According to r²SCAN+rVV10, BiAl2Se5 (P1) has an E_form of -0.70 eV/atom. At the DFT (r2SCAN) level, Ta3Fe2Si (Cmcm) shows an E_form of -0.27 eV/atom. At the DFT (r2SCAN) level, In4C4PH12ClF12 (F-43m) shows an E_form of -1.43 eV/atom. At the DFT (r2SCAN) level, ErZn2 (P6/mmm) shows an E_form of -0.45 eV/atom. At the r²SCAN+rVV10 level, CdInSbTe (R3m) shows an E_form of -0.34 eV/atom. At the DFT (r2SCAN) level, ZrOS (P-62m) shows an E_form of -2.41 eV/atom. At the r²SCAN+rVV10 level, TiMo6Te6 (C2/m) shows an E_form of -0.33 eV/atom. According to r²SCAN+rVV10, ScSbSe2 (P-1) has an E_form of -1.25 eV/atom.